First-principles data

[DFT-r2SCAN] MnSnS₃ (R3): DOS within ~0.2 eV of EF = 0.462 states/eV per atom, spin polarization ratio near the Fermi energy = 34.15 %, maximum local spin moment = 4.256 Bohr magnetons
[DFT-PBEsol] ordered In₀.₅Al₀.₅N (P3m1), -0.5% uniaxial strain along [0001]: strain energy = 0.300 meV/atom, uniaxial normal stress (compression negative) = -1.401 GPa
[MS2] HfTiSi4 (Amm2): DOS within ~0.2 eV of EF = 0.215 states/eV per atom
[GFN1-xTB (tight binding)] GeC₃ (Imm2): calculated bandgap = 0.83 eV
[DFT-PBE] ordered BaHf₀.₅Zr₀.₅O₃ (P4/mmm): C33 = 299.2 GPa, C44 = 86.44 GPa
[MACE-MPA-0+D3(BJ) (machine-learned potential)] wurtzite CdTe (P6₃mc): min. optical phonon freq. at Γ (imag. as negative) = 22.04 cm^-1
[revPBE] Sr₃MgPtO₆ (R3̄c), +1.6% uniaxial strain along [1-100], other dimensions held (remark: doubtful: the differences between the cells may be largely numerical noise or rounding): mh* (harmonic average over directions) = 1.808 m0
[DFT-PBE] MnFe₂Ni₉ (Cmmm), -1.5% biaxial strain in the (001) plane: DOS within ~0.4 eV of EF = 0.800 states/eV per atom, spin polarization ratio near the Fermi energy = -33.03 %, maximum local spin moment = 3.161 Bohr magnetons
[PBE+D4] Mg₂CdHg₃O₆ (R3), +2% biaxial strain in the (0001) plane, other dimensions held (remark: doubtful: it includes the strain energy of another functional's geometry): strain energy = -1.866 meV/atom
[DFT-r2SCAN] HgZnAl6 (P4/mmm): length of lattice vector a = 4.056 Å, lattice parameter c = 8.110 Å, calculated density = 5.325 g/cm^3, average nearest-neighbor distance = 2.812 Å, d_min(Zn–first shell) = 2.794 Å, first-shell Zn bond distance (max.) = 2.868 Å
[DFT-PBEsol] CdSeMoO₆, freestanding sheet: ionization potential = 8.42 eV
[PET-OMat-S (machine-learned potential)] CoTiAl₂ (P4/mmm): compression modulus = 131 GPa
[EAM (force field)] 2H-Au (remark: without LO-TO splitting): highest optical phonon frequency at Γ = 117 cm^-1
[PET-OMAD-S (machine-learned potential)] YSc2AlN4 (Pm): formation energy = -1.66 eV atom⁻¹
[DFT-PBEsol] Al2SeS, sheet, +1.5% biaxial strain in its plane (remark: doubtful): mh* (harmonic average over directions) = 2.702 m0
[DFT-r2SCAN] CaF2-type NiSi₂, -2% uniaxial strain along [001]: DOS within ~0.2 eV of EF = 0.269 states/eV per atom, average band velocity magnitude at EF = 6.603 10⁵ m/s, strain energy = 1.558 meV/atom, uniaxial normal stress (compression negative) = -2.040 GPa